ordered In$_{0.75}$Al$_{0.25}$As (No. 215), B$_{In}$, chemically ordered alloy by HSE06 => single stable charge state of the dopant 0.00 e
amorphous SiO$_{2}$ film surface with an areal OH density of 4.1/nm², reaction O-H* + Ru(cymene)(chd) → O-Ru(cymene)(chd·H)* (Ru(cymene)(chd) = (1,3-cyclohexadiene)(p-cymene)ruthenium) at a full inhibitor layer of acetic acid (bound by AcOH + OH* → C2H3O2* + H2O; 3.4 per nm²), less one molecule per cell,, in-plane cell area 1.45 nm², pressure of the gas 10 Pa by transition-state theory on rev-vdW-DF2//r²SCAN+rVV10 (remark: not checked against measurements; an unconfirmed saddle; one patch of a glass that a learned potential made; the product can fall back, so it assumes a further step that takes 1 s; the slab has a lower form; with estimated vibrations) => base-10 logarithm of the per-site net rate in s⁻¹ at 150 °C, assuming no competing reactions -16.4, base-10 logarithm of the per-site net rate in s⁻¹ at 250 °C, assuming no competing reactions -16.4, base-10 logarithm of the per-site net rate in s⁻¹ at 350 °C, assuming no competing reactions -16.4
orthorhombic Pca2_1 Hf$_{0.5}$Zr$_{0.5}$O$_{2}$:Sc (6.25% of cation sites) with compensating vacancies on 1.56% and additional uncompensated vacancies on 1.56% of the O sites, fully relaxed, one Hf$_{15}$Zr$_{15}$Sc$_{2}$O$_{62}$ SQS, uniform switching through the tetragonal P4_2/nmc structure by PBEsol (remark: the same calculation in r2SCAN+rVV10 missed its lab check; real films switch at far lower fields) => theoretical intrinsic coercivity from the steepest slope of the polarization-reversal path, forward 11.2 MV/cm, theoretical intrinsic coercivity from the steepest slope of the polarization-reversal path, backward 9.7 MV/cm
short-circuited SrRuO$_{3}$/PbTiO$_{3}$/SrRuO$_{3}$ (001) capacitor with a tetragonal P4mm film and SrO-terminated electrodes, 17 cation planes thick, ending in TiO2, cubic perovskite SrRuO3 strained to fit the film, abrupt single-domain model, with Sn in place of all the outermost cations at its top interface, polarized away from the top interface, planes counted from the interface that the polarization points away from by r²SCAN+rVV10 (remark: not checked against measurements) => average cation Bader charge in cation layer 1 2.58 e, average cation Bader charge in cation layer 2 1.40 e, average cation Bader charge in cation layer 3 2.32 e, average cation Bader charge in cation layer 4 1.44 e, average cation Bader charge in cation layer 5 2.32 e, average cation Bader charge in cation layer 6 1.44 e
B substituting for Si at the tetragonal WSi$_{2}$(110)/Ta-terminated WC-type TaN(0001) coincidence interface, 1 solute per 0.71 nm², 4:9 surface unit cell match, twist angle 0.2°, TaN strain 3.1% and 2.3% by RPBE (remark: the same calculation in r2SCAN missed its lab check; an idealized interface, with no sites tried inside the TaN; the conductor would break within itself first) => Rice-Wang ΔW$_{sep}$ per solute, solute retained on the cleaved WSi$_{2}$ surface (< 0 embrittling) 0.89 eV
clean TiN(100), reaction C4H12NSi* + H2 → C4H13NSi + H* at a full inhibitor layer of bis(dimethylamino)dimethylsilane (bound by SiMe2(NMe2)2 → SiC4H12N* + C2H6N*; 1.1 per nm²), in-plane cell area 1.78 nm², pressure of the gas 10 Pa by transition-state theory on optB88-vdW//r²SCAN+rVV10 (remark: r2SCAN+rVV10 missed its lab check on layers' densities and losses; its electronic state is in doubt; other bonds change too) => Arrhenius activation energy for reaction from the adsorbed state (250 °C) 2.27 eV, log10 of the rate constant from the adsorbed state in s⁻¹ at 250 °C -8.7, log10(k_−1/s⁻¹) for the reverse step at 250 °C -1.3, −k$_{B}$ d ln k$_{des}$/d(1/T) of the gaseous product at 250 °C 1.12 eV, log10 k in s⁻¹ for the product desorption step at 250 °C 8.1, log10 of the reactive sticking coefficient at 250 °C -24.6
wurtzite-type AlN with gallium substituted on 16.7% of the cation sites, no applied stress, one quasirandom Al$_{40}$Ga$_{8}$N$_{48}$ supercell, lowest-energy route found for polarity inversion of 48 f.u., path unconstrained by r2SCAN (remark: not checked against measurements) => energy barrier for polarization reversal 93.3 meV per formula unit
amorphous In-Ga-Zn-O (In:Ga:Zn = 1:1:2), Zn atom (bonded to 4 O; 2.75 Å from the defect) at interstitial H (charge +1; as a hydroxyl; nearest metals In at 2.5 Å, Zn at 2.5 Å, In at 2.7 Å, In at 2.7 Å and Zn at 2.7 Å) by LAK on r²SCAN geometries (remark: such values missed their lab check; a learned potential made the glass) => nuclear quadrupole coupling constant C_Q of ⁶⁷Zn -22.5 MHz
zinc-blende GeSi (F-43m), Ta on Si's site by r²SCAN with HSE06 band edges (remark: a further charge may be stable) => highest stable defect charge state 1 e, minimum stable charge q$_{min}$ -1 e
solid Cu(C5H2F7N2)2 (C5H2F7N2 has SMILES N=C(C(F)=C([NH-])C(F)(F)F)C(F)(F)F), molecular solid, space group: P21/c, formula units per primitive cell: 2 by r²SCAN+rVV10//rev-vdW-DF2 (remark: the same calculation in rev-vdW-DF2 missed its lab check on differences between like compounds) => sublimation energy excluding zero-point and thermal contributions 159.9 kJ/mol, Δ$_{sub}$H at 298 K 155.7 kJ/mol
ferroelectric Pca2_1 Hf$_{0.5}$Zr$_{0.5}$O$_{2}$(001) film sandwiched between Hf(0001) electrodes under short-circuit conditions, d = 8 cation planes, ordered cation sublattice, hcp Hf strained to be commensurate with the film, one domain, abrupt junctions, P referred to the cubic fluorite parent phase by TASK on r²SCAN+rVV10 geometries (remark: the same calculation in r2SCAN+rVV10 missed its lab check; the electrode is strained by up to 5.1%; includes any change in the interface's bonding) => n-type Schottky barrier for P away from the electrode relative to P toward it -0.39 eV
SiClF$_{3}$ on Si-terminated h-MoSi$_{2}$(10-11) by detailed balance with unit sticking on r²SCAN+rVV10//rev-vdW-DF2 (remark: the same calculation in rev-vdW-DF2 missed its lab check on binding energies) => log10 of the desorption rate constant in s⁻¹ at 200 °C 12.9, log10 of the desorption rate constant in s⁻¹ at 300 °C 13.3, log10 of the desorption rate constant in s⁻¹ at 400 °C 13.5
cyclo[C(CH3)CH2CH2CH2CHCH] adsorbed on Mo(110) by rev-vdW-DF2 (remark: this method missed its lab check) => formation energy relative to CH$_{4}$(g) and H$_{2}$(g) 4.31 eV
rutile TiO$_{2}$, Ag$_{Ti}$, M$_{tot}$ = 1 μ_B at q = 0, M$_{tot}$ = 0 μ_B at q = -1, metastable state at q = 0 by r2SCAN (remark: the spin is unsure; depends on the cell's size; this method missed its lab check) => (0/1-) thermodynamic transition level above the valence band edge 0.35 eV, (0/1-) thermodynamic transition level below the conduction band edge 1.87 eV
gas-phase reaction Zr(NMe2)3(OSiH3) → Zr(NMe2)3 + OSiH3 by a collision-limit estimate on CCSD(T)//PBE0-D3(BJ) (remark: not checked against measurements) => upper bound on log10(k∞/s⁻¹) at 200 °C -44.6, upper bound on log10(k∞/s⁻¹) at 300 °C -33.5, upper bound on log10(k∞/s⁻¹) at 400 °C -25.7
Cu(cyclo[CH2CH2CHCHCH2CHCHCH])(hfac) adsorbed on Cu(111), hfac: hexafluoroacetylacetonate by rev-vdW-DF2 (remark: some starts fell apart, so it may be short-lived) => longest C-F bond length in the adsorbate 1.36 Å
gas-phase dissociative ionization e⁻ + Hf(NH2)3(NMe2) → Hf(NH2)3 + NMe2⁺ + 2 e⁻ by ωB97M-V//ωB97X-D3(BJ) (remark: not checked against measurements; a ground state's spin is unsure; the ion is taken intact, though it has a lower isomer) => 0 K thermochemical threshold energy 12.89 eV
amorphous In-Ga-Zn-O (In:Ga:Zn = 5:1:6), Zn atom (bonded to 4 O and 1 H; to 4 O without the defect; 2.21 Å from the defect) at interstitial H (charge -1; as H on metal; nearest metals In at 1.8 Å, Zn at 2.2 Å, Zn at 2.5 Å, Zn at 3.2 Å and In at 3.3 Å) by HSE06 on r²SCAN geometries (remark: such values missed their lab check; a learned potential made the glass; usually not the lowest form at this charge; the sign means little, as η is near 1) => nuclear quadrupole coupling constant C_Q of ⁶⁷Zn 24.0 MHz
fcc Ir(110) with one adsorbed C atom per cell, 125 Å² surface cell by r²SCAN + Boltzmann transport (remark: this method missed its lab check) => diffuse scattering fraction 1 - p (0 for specular scattering) 0.604, surface-scattering contribution to the resistivity–thickness product per surface, thick-film limit, averaged over current directions 4.22 μΩ cm nm, resistivity increase due to surface scattering times film thickness, per surface, for thick films carrying current along [1-10] 3.31 μΩ cm nm, resistivity increase due to surface scattering times film thickness, per surface, for thick films carrying current along [001] 5.13 μΩ cm nm, non-specular (diffuse) scattering cross section per defect 15.9 Å², resistivity-thickness product increment from surface defects, per unit areal density (1 nm⁻²), referenced to the clean surface 1.11 μΩ cm nm
4H-SiC (No. 186), C$_{Si}$-N$_{C}$, 4H polytype, charge +1, Cs symmetry, local vibrational mode: the 2nd highest of 3 by r2SCAN (remark: may lie within the host's longitudinal optical band) => harm. freq. 995 cm⁻¹, harmonic vibrational wavenumber after ¹²C → ¹³C isotopic substitution of the defect's C 977 cm⁻¹
a-InGaO (In:Ga = 3:1), In atom (neighbours O at 2.17, 2.17, 2.23, 2.24, 2.27 and 2.62 Å; H at 2.00 Å; nearest metal In at 3.29 Å; 2.0 Å from the defect) at an O vacancy holding one H (charge +1; as H on metal; the missing O was bonded to 3 In; nearest metals In at 2.0 Å, In at 2.1 Å, In at 2.2 Å, In at 3.7 Å and In at 3.7 Å) by LAK on r²SCAN geometries (remark: such values missed their lab check, which had only other elements; a learned potential made the glass) => ¹¹⁵In NMR quadrupolar coupling parameter C_Q 120 MHz, quadrupolar asymmetry parameter η$_{Q}$ 0.79
the aqueous cleavage of the B-O bond of B(OH)2-OSi(OH)3 (a cluster model of borosilicate glass) by HF with H3O⁺, 3 further explicit waters, etchant at 1 mol/L, its parts already together, associative path by r²SCAN-D4/SMD//B3LYP-D4 (remark: this method missed its lab check) => ΔG(separated reactants → reactant complex) at 25 °C 19.2 kJ/mol, relative Gibbs energy of TS1 (B-F bond forming and H transfer, 25 °C, separated reactants taken as zero) 42.7 kJ/mol, free energy of intermediate 1 (adduct) at 25 °C with respect to the separated reactants 10.3 kJ/mol, free energy of intermediate 2 (an adduct) with respect to the isolated reactants at 25 °C 2.9 kJ/mol, G$_{rel}$ of TS3 (breaking B···O bond, 2 H transfers, zero at separated reactants, 25 °C) 43.2 kJ/mol, Gibbs energy ΔG of the post-reactive complex relative to the reactants at infinite separation (25 °C) 24.4 kJ/mol
amorphous silicon oxycarbide with 9% C and no H (modelled as Si42C10O64), reaction Si-O + H2 → Si-H + H-O of one molecule with one Si-O bond, at one 1.68 Å bond picked for a low product, with the attacked Si bonded to 3 O and 1 C, and the leaving O to 2 Si at an angle of 125° to the bond by r²SCAN+rVV10 (remark: this method missed its lab check on reaction energies; the glass is a bond-switching model) => ΔG$_{rxn}$ (25 °C, each gas at 1 bar) 0.10 eV, ΔG$_{rxn}$ (400 °C, each gas at 1 bar) 0.55 eV, ΔG$_{rxn}$ (900 °C, each gas at 1 bar) 1.14 eV
Au (Fm-3m), Sn on Au's site by r2SCAN (remark: the same calculation in PBEsol missed its lab check) => principal value of the isotropic elastic dipole tensor, P (positive = expansive) 4.7 eV
gaseous AlF3(thf), name: trifluoro(tetrahydrofuran)aluminium by ωB97M-V//ωB97X-D3(BJ) (remark: not checked against measurements) => vertical ionization potential 11.81 eV, adiabatic IP (cation fragments into a weakly bound complex) 10.60 eV, adiabatic electron affinity (AEA) for forming the rearranged anion 1.13 eV, vertical detachment energy of the isomerized anion 4.26 eV
gaseous Ge(SH)2⁺, doublet, cation of: bis(sulfanyl)germanium by ωB97X-D3(BJ) => Hirshfeld atomic charge of Ge 0.57 e, net charge on each mercapto group from Hirshfeld population analysis 0.21 e, integrated spin density on the Ge atom (Hirshfeld partitioning) 0.59, Hirshfeld spin population on each sulfanyl ligand 0.21
InGaZnO$_{4}$ in a low-density amorphous state at 5.24 g/cm³, Ga atom (with a share of the trapped electrons; neighbours O at 1.87, 1.88 and 1.92 Å; nearest metal Ga at 2.57 Å; 1.5 Å from the defect) at an O vacancy (charge 0; the missing O was bonded to 2 Ga and 2 Zn; nearest metals Ga at 1.5 Å, Ga at 1.6 Å, Zn at 2.5 Å, Zn at 3.3 Å and Zn at 3.6 Å) by r2SCAN (remark: not checked against measurements; a learned potential made the glass; with the core hole its sign may differ) => initial-state chemical shift of the Ga 1s binding energy from its mean in the defect-free film -0.05 eV, change in the atom's initial-state Ga 1s binding energy on introducing the defect -0.04 eV
layered hexagonal (held flat) AlN with Y on 16.7% of the cation sites, clamped to the wurtzite phase's (0001) plane at +3% biaxial strain, one quasi-random Al40Y8N48 cell by PBEsol (remark: not checked against measurements) => a 3.327 Å, lattice constant c 4.464 Å
gas-phase reaction BH2(NHtBu) → BH2(NH2) + Me2C=CH2 by transition-state theory on ωB97M-V//PBE0-D3(BJ) (remark: not checked against measurements) => common logarithm of the unimolecular rate coefficient in the high-pressure limit (s⁻¹), 200 °C -22.5, common logarithm of the unimolecular rate coefficient in the high-pressure limit (s⁻¹), 300 °C -16.0, common logarithm of the unimolecular rate coefficient in the high-pressure limit (s⁻¹), 400 °C -11.4
Ru(dmpd)2 adsorbed on Ru(10-15), dmpd: 2,4-dimethylpentadienyl by r²SCAN+rVV10//rev-vdW-DF2 (remark: the same calculation in rev-vdW-DF2 missed its lab check on binding energies; some starts fell apart, so it may be short-lived) => adsorption free energy in the harmonic approximation at 200 °C and 10 Pa -4.14 eV, adsorption free energy in the harmonic approximation at 300 °C and 10 Pa -3.85 eV, adsorption free energy in the harmonic approximation at 400 °C and 10 Pa -3.56 eV
gaseous SiF3(OAc), name: (acetato)trifluorosilane by ωB97X-D3(BJ) => center–ligand internuclear distance R(Si–F) 1.570 Å, shortest center-to-ligand Si-O distance 1.642 Å, largest Si–O separation between centre and ligand 2.825 Å, smallest fluorine–silicon–fluorine angle 108 degrees, largest ∠F–Si–F 110 degrees, smallest ∠(F–Si–O) 84 degrees
hydrolysis of the Ge–Si bond in the SiGe cluster model Ge(SiH$_{3}$)(OH)$_{2}$-SiH$_{3}$ by H2O in aqueous solution, in pure water, 3 extra waters treated explicitly, direct reaction without adduct formation, not the most favorable pathway found by LC-ωPBE-D3(BJ)/SMD//B3LYP-D4 (remark: this method missed its lab check; ωB97M-V's barriers for Ge and SiGe are far above those from measured etch rates) => Gibbs energy of activation at 25 °C taken as the largest increase from the reactants or any preceding minimum 171.7 kJ/mol